Simulation summary

When the band of the symmetric C-H stretch of CH3 bonded to O (2 modes per cell) at the reacting site after the step O-Hf(OMe)3* → O-HfH(OMe)2* + H2C=O (earlier: Hf(OMe)4 monomer binds at O-H and loses OMe as MeOH) on α-cristobalite SiO2(101) with 4.9 single silanols per nm² (1.6 nm² cell) is calculated with r2SCAN+rVV10 (remark: not checked against measurements; the product may have lower forms), the surface-normal component of the infrared intensity per cell is 17 km/mol.
When the band of the O-H stretch of OH bonded to Si (one mode per cell) at the reacting site after the step O-H* + HfCl4 → O-HfCl3* + HCl on β-Si3N4(0001) with 6.0 OH and 6.0 NH per nm² (1.5 nm² cell) is calculated with GGA-PBEsol (remark: not checked against measurements; the product may have lower forms; rough, from few k-points), the sum of the two in-plane components of the infrared intensity per cell is 1.4 km/mol.